Simulation summary

We ran our DFT code (LDA, charged gate) on H|Si2Ge1|H at −1.5% strain with 20×10¹² electrons per cm² and found that its Stark contribution to the band-gap shift is -87 meV and its t_CET is 1.64 nm.
When CH3|Si3|F at +1% strain with 18×10¹² holes per cm² is calculated with our DFT code (LDA, rigid bands), the Stark contribution to the band-gap shift is -48 meV, the gate bias (VG) is -0.807 V and the t_CET is 1.69 nm.
We ran our DFT code (LDA, rigid bands) on H|Ge2Si1|H at −2% strain with 6×10¹² electrons per cm² and found that its Stark contribution to the band-gap shift is 72 meV and its t_CET is 1.75 nm.
When CCH|Si1Ge3Si1|H at +0.5% strain with 4×10¹² holes per cm² is calculated with our DFT code (LDA, charged gate), the Stark contribution to the band-gap shift is -26 meV, the gate bias (VG) is 0.962 V and the t_CET is 2.20 nm.
We ran our DFT code (LDA, charged gate) on Br/Si3/H under 2.6% compressive strain at an electron density of 1.2×10¹³ cm⁻² and found that its Stark contribution to the band-gap shift is 28 meV and its t_CET is 1.42 nm.
We ran VASP (PBE, rigid bands) on Br|Ge2|F at −1% strain with 5×10¹² electrons per cm² and found that its Stark contribution to the band-gap shift is -23 meV and its t_CET is 1.86 nm.
We ran Quantum ESPRESSO (PBE, charged gate) on H|Ge1Si2|CN at +2.9% strain with 11.5×10¹² electrons per cm² and found that its Stark contribution to the band-gap shift is 34 meV, its gate bias (VG) is 1.58 V and its t_CET is 1.74 nm.
When H|Si1Ge1|CH3 at −1% strain with 5×10¹² holes per cm² is calculated with r²SCAN, the Stark contribution to the band-gap shift is -66 meV.
We ran VASP (PBE, rigid bands) on H|Si3|H at −0.7% strain with 6×10¹² electrons per cm² and found that its Stark contribution to the band-gap shift is -14 meV, its gate bias (VG) is 1.42 V and its t_CET is 1.80 nm.
We ran VASP (PBE, rigid bands) on H|Si1Ge1|H at −1.5% strain with 8×10¹² holes per cm² and found that its Stark contribution to the band-gap shift is -68 meV, its gate bias (VG) is -0.327 V and its t_CET is 1.75 nm.
We ran VASP (PBE, rigid bands) on H|Si4|H at +1.5% strain with 12×10¹² electrons per cm² and found that its Stark contribution to the band-gap shift is -29 meV, its gate bias (VG) is 1.70 V and its t_CET is 1.80 nm.
We ran Quantum ESPRESSO (PBE, charged gate) on F|Ge1Si1|CN at +2% strain with 20×10¹² holes per cm² and found that its Stark contribution to the band-gap shift is 28 meV and its t_CET is 1.76 nm.